Simulation summary

Compound, Symmetry, Theory, Result
Ta₂Al₅Ge₅, "Cmcm, No. 63", r²SCAN, "resistivity × MFP, worst axis 91.0 ×10⁻¹⁶ Ω m²"
Au2Ga3Al, P-4m2, r²SCAN, "resistivity × MFP, worst axis 11.9 ×10⁻¹⁶ Ω m²"
Hf5MnZn4, P4/mmm, r²SCAN, "resistivity × MFP, worst axis 103 ×10⁻¹⁶ Ω m²"
Zr₂Pt₃CuSi₄, "P4̄m2, No. 115", r²SCAN, "resistivity × MFP, worst axis 53.6 ×10⁻¹⁶ Ω m²"
SrMgSi₂, "Pnma, No. 62", r²SCAN, "resistivity × MFP, worst axis 72.5 ×10⁻¹⁶ Ω m²"
Sr₂Rh₄InGe₃, "P4̄m2, No. 115", r²SCAN, "resistivity × MFP, worst axis 31.6 ×10⁻¹⁶ Ω m²"
Ca2Ni7AlP3, I-4m2, r²SCAN, "resistivity × MFP, worst axis 140 ×10⁻¹⁶ Ω m²"
Sc₅Te, "Cm, No. 8", r²SCAN, "resistivity × MFP, worst axis 107 ×10⁻¹⁶ Ω m²; transport spin polarisation 4 %"
Zr₃Pd₂PtAl₃, "P6̄2m, No. 189", r²SCAN, "resistivity × MFP, worst axis 208 ×10⁻¹⁶ Ω m²"
LaZrCu, "Cmcm, No. 63", r²SCAN, "resistivity × MFP, worst axis 38.8 ×10⁻¹⁶ Ω m²"
Pb₆Se₅, "C2/m, No. 12", r2SCAN+rVV10, "resistivity × MFP, worst axis 173 ×10⁻¹⁶ Ω m²"
Sc3NbN4, Cmmm, r²SCAN, "resistivity × MFP, worst axis 15.6 ×10⁻¹⁶ Ω m²"
YHfPt4Ga2, P-6m2, r²SCAN, "resistivity × MFP, worst axis 43.8 ×10⁻¹⁶ Ω m²"
Ca3Pt8Cu, R3m, r²SCAN, "resistivity × MFP, worst axis 13.8 ×10⁻¹⁶ Ω m²"
BaPt6Ga4, P-6m2, r²SCAN, "resistivity × MFP, worst axis 17.4 ×10⁻¹⁶ Ω m²"
Zr₅CN₄, "R3̄m, No. 166", r²SCAN, "resistivity × MFP, worst axis 10.6 ×10⁻¹⁶ Ω m²"
LaScCu2Ga2, P-3m1, r²SCAN, "resistivity × MFP, worst axis 19.8 ×10⁻¹⁶ Ω m²"
Hf₅Ge₃B, "P6₃/mcm, No. 193", r²SCAN, "resistivity × MFP, worst axis 29.9 ×10⁻¹⁶ Ω m²"
CuAu4Zn2Al, R-3m, r²SCAN, "resistivity × MFP, worst axis 11.0 ×10⁻¹⁶ Ω m²"
Ca₂Co₂Si₂C, "C2/m, No. 12", r²SCAN, "resistivity × MFP, worst axis 61.3 ×10⁻¹⁶ Ω m²"
Ba3Rh2Hg2, C2/m, r²SCAN, "resistivity × MFP, worst axis 37.5 ×10⁻¹⁶ Ω m²"
Sc4PdZnAl2, R-3m, r²SCAN, "resistivity × MFP, worst axis 20.7 ×10⁻¹⁶ Ω m²"
Mg₅Ag₅Zn₂, "R3̄m, No. 166", r²SCAN, "resistivity × MFP, worst axis 16.1 ×10⁻¹⁶ Ω m²"
Pd₃GeAs, "Pmc2₁, No. 26", r²SCAN, "resistivity × MFP, worst axis 28.6 ×10⁻¹⁶ Ω m²"